DFT results

## ionizing electron–RhCl(PF3)2 collision in the gas phase that yields the RhCl(PF3) cation, a neutral PF3 fragment and 2 free electrons
ωB97M-V//ωB97X-D3(BJ) results
remark: not checked against measurements
thermodynamic threshold energy at 0 K: 10.51 eV

## gas-phase ion-pair formation e⁻ + NMe3 → CH2NMe2⁺ + H⁻ + e⁻, parent molecule: trimethylamine
r2SCAN-D4//ωB97X-D3(BJ) results
remark: not checked against measurements
thermodynamic threshold energy at 0 K: 8.69 eV

## gas-phase dissociative ionization e⁻ + GeCl4(NMe3) → GeCl3(NMe3) + Cl⁺ + 2 e⁻
PBE0-D3(BJ)//ωB97X-D3(BJ) results
remark: not checked against measurements
thermodynamic threshold energy at 0 K: 16.13 eV

## gas-phase dissociative electron attachment e⁻ + SiCl3(OSiMe3) → SiCl3⁻ + OSiMe3
ωB97M-V//ωB97X-D3(BJ) results
remark: not checked against measurements
thermodynamic threshold energy at 0 K: 2.89 eV

## gas-phase electron-impact dissociative ionization e + AsBr2 → AsBr⁺ + Br + 2e
B2GP-PLYP-D3(BJ)//ωB97X-D3(BJ) results
remark: not checked against measurements
thermodynamic threshold energy at 0 K: 11.26 eV

## gas-phase ion-pair formation e⁻ + SiH2(OEt) → SiH2⁻ + OEt⁺ (rearranged) + e⁻
ωB97M-V//ωB97X-D3(BJ) results
remark: not checked against measurements
thermodynamic threshold energy at 0 K: 8.84 eV

## the gas-phase dissociative electron attachment e⁻ + Mo(O)H2 → Mo(O)H⁻ + H
CCSD(T)//ωB97X-D3(BJ) results
remark: not checked against measurements; some of this molecule's thresholds have a large triples correction; a ground state's spin is unsure
thermodynamic threshold energy at 0 K: 1.77 eV

## electron-induced heterolytic cleavage HfCl3(OH) → HfCl2(OH)⁺ + Cl⁻ in the gas phase
PBE0-D3(BJ)//ωB97X-D3(BJ) results
remark: not checked against measurements
thermodynamic threshold energy at 0 K: 9.03 eV

## gas-phase dissociative ionization e⁻ + AlMe2(OH) → AlMe2 + OH⁺ + 2 e⁻
r2SCAN-D4//ωB97X-D3(BJ) results
remark: not checked against measurements
thermodynamic threshold energy at 0 K: 18.41 eV

## ionizing electron–BBr3(CO) collision in the gas phase that yields the BBr3 cation, a neutral CO fragment and 2 free electrons
ωB97M-V//ωB97X-D3(BJ) results
remark: not checked against measurements
thermodynamic threshold energy at 0 K: 10.37 eV

## the gas-phase dissociative electron attachment e⁻ + ZrCl4(PMe3) → ZrCl3(PMe3) + Cl⁻
B2GP-PLYP-D3(BJ)//ωB97X-D3(BJ) results
remark: not checked against measurements
thermodynamic threshold energy at 0 K: 1.25 eV

## HBr(g) + e⁻ → Br(g) + H⁻(g)
r2SCAN-D4//ωB97X-D3(BJ) results
remark: not checked against measurements
thermodynamic threshold energy at 0 K: 3.01 eV